Computed values

Calculations on Ba3Fe3O8 (Amm2) with r²SCAN+U yield a volume per atom of 14.3 A^3/atom.